| formula | symmetry | theory | remark | result |
|---|---|---|---|---|
| Sc2CrTeO8 | Cmmm | HSE06 | - | calculated least direct gap 2.44 eV; calculated band gap with spin-orbit coupling 2.21 eV |
| Br2CeCl4Rb2 | I4/mmm | HSE06 | - | calculated least direct gap 2.94 eV; calculated band gap with spin-orbit coupling 2.68 eV; calculated least direct gap with spin-orbit coupling 2.73 eV |
| O12Sc6Te | R-3 | HSE06 | - | calculated least direct gap 5.41 eV; calculated band gap with spin-orbit coupling 5.41 eV; calculated least direct gap with spin-orbit coupling 5.41 eV |
| O4Se4TiU4 | C2/m | HSE06 | - | calculated least direct gap 0.44 eV |
| HO7RbSe2Zn2 | P-1 | HSE06 | - | calculated least direct gap 5.95 eV; calculated band gap with spin-orbit coupling 5.81 eV |
| AlCoCuV | F-43m | HSE06 | - | calculated least direct gap 0.17 eV |
| FeGaS7Sm3 | P6_3 | HSE06 | 4f levels left out | calculated least direct gap 2.81 eV |
| Ba6Cl2O12Ru3 | P-3m1 | r2SCAN | - | calculated least direct gap 0.73 eV |
| As2K2LiTi | Ibam | HSE06 | - | calculated least direct gap 1.76 eV |
| ordered AcGa0.5Al0.5O3 | Fm-3m | r2SCAN | - | calculated least direct gap 4.72 eV; calculated band gap with spin-orbit coupling 4.60 eV |
| ThCmO4 | I41/amd | r2SCAN | - | calculated least direct gap 0.50 eV |
| CrKTe3Zn | P2_1/m | HSE06 | - | calculated least direct gap 1.02 eV; calculated band gap with spin-orbit coupling 0.61 eV |